Mg2Pt4Al3Ga [Pmm2, #25]
functional: BEEF-vdW
remark: doubtful: it includes the strain energy of another functional's geometry
energy of mixing from MgPt2Ga2 and MgPt2Al2 in the Pmmn structure: -0.926 meV/atom